First-principles data

| Crystal | Space group | System | Method | Mean lattice thermal conductivity at 300 K by the Boltzmann equation in a learned potential [W/(m K)] | Lattice thermal conductivity in its best direction at 300 K by the Boltzmann equation in a learned potential [W/(m K)] | Lattice thermal conductivity in its worst direction at 300 K by the Boltzmann equation in a learned potential [W/(m K)] | Ratio of the best direction's lattice thermal conductivity to the worst's at 300 K by the Boltzmann equation in a learned potential | Mean lattice thermal conductivity with one isotope of each element at 300 K by the Boltzmann equation in a learned potential [W/(m K)] | Mean width of the phonons, as a share of their frequency, at 300 K by the Boltzmann equation in a learned potential [%] | observed |
|---|---|---|---|---|---|---|---|---|---|---|
| NiPtS2 | Pmmm | temperature: 300 | Boltzmann equation in PET-MAD, on a structure that the potential relaxed and DFT didn't | 44.90 | 58.27 | 33.96 | 1.72 | 46.81 | 0.42 | - |
| HfO2 | I41/amd | temperature: 300, grain: 20 | Boltzmann equation in PET-MAD, on a structure that the potential relaxed and DFT didn't | 13.45 | 16.26 | 7.81 | 2.08 | 13.49 | 1.66 | HfO2 (monoclinic, P21/c): thermal conductivity 1.14 W/(m K) |
| RhNbO4 | I41md | temperature: 300 | Boltzmann equation in PET-MAD, on a structure that the potential relaxed and DFT didn't | 9.07 | 9.99 | 8.61 | 1.16 | 9.08 | 1.95 | - |
| GaBO3 | R-3c | temperature: 300 | Boltzmann equation in PET-MAD, on a structure that the potential relaxed and DFT didn't | 15.39 | 16.27 | 14.95 | 1.09 | 15.69 | 1.17 | - |